crystal  space group  method  result
Ba3AgBi4O12  Im-3, #204  r2SCAN  difference in reflectivity between polarization directions at a wavelength of 633 nm 0 points; avg. imaginary dielectric constant from band-to-band transitions (800–2500 nm) 0.8; volume-normalized absorption cross-section of a small spherical particle in water, averaged over λ = 700–1350 nm 40.4 μm² per μm³; volume-normalized absorption cross-section of a small spherical particle in water, averaged over λ = 400–700 nm 6.4 μm² per μm³
In3Ta2O6  C2/m, #12  r²SCAN+rVV10  difference in reflectivity between polarization directions at a wavelength of 633 nm 62 points
Tl2HgInO4  P4/mmm  r2SCAN  difference in reflectivity between polarization directions at a wavelength of 633 nm 18 points; CIELAB a* − b* 56
BaSrAg2O4  P4/mmm, #123  r2SCAN  difference in reflectivity between polarization directions at a wavelength of 633 nm 41 points; CIELAB a* − b* -9.0
L10 NiCu  -  r2SCAN  difference in reflectivity between polarization directions at a wavelength of 633 nm 0 points; CIELAB a* − b* -2.0
Sr4La5C18  C2/c, #15  r2SCAN  difference in reflectivity between polarization directions at a wavelength of 633 nm 39 points; avg. imaginary dielectric constant from band-to-band transitions (800–2500 nm) 9.5; volume-normalized absorption cross-section of a small spherical particle in water, averaged over λ = 700–1350 nm 30.7 μm² per μm³; volume-normalized absorption cross-section of a small spherical particle in water, averaged over λ = 400–700 nm 16.3 μm² per μm³
Mg2PdAgGeSb  Pmm2, #25  r²SCAN+rVV10  difference in reflectivity between polarization directions at a wavelength of 633 nm 4 points; CIELAB a* − b* 60
cubic SrTaO3  -  r2SCAN  difference in reflectivity between polarization directions at a wavelength of 633 nm 0 points